Simulation summary

a single Pd adatom at a close-packed step of Ir(100) by transition-state theory on RPBE with r²SCAN+rVV10's prefactor (remark: the same calculation in r2SCAN+rVV10 missed its lab check on barriers) -> rate per path of hopping on the terrace (25 °C) 0.56 s⁻¹, rate per path of hopping on the terrace (100 °C) 200 s⁻¹, rate per path of hopping on the terrace (250 °C) 160000 s⁻¹, rate per path of hopping on the terrace (400 °C) 6.8e+06 s⁻¹
isolated Fe adatom at the A-type step (square microfacet) of Os(0001) by transition-state theory on RPBE with r²SCAN+rVV10's prefactor (remark: the same calculation in r2SCAN+rVV10 missed its lab check on barriers) -> rate per path of hopping on the terrace (25 °C) 2.9e+07 s⁻¹, rate per path of hopping on the terrace (100 °C) 2.9e+08 s⁻¹, rate per path of hopping on the terrace (250 °C) 4.1e+09 s⁻¹, rate per path of hopping on the terrace (400 °C) 1.8e+10 s⁻¹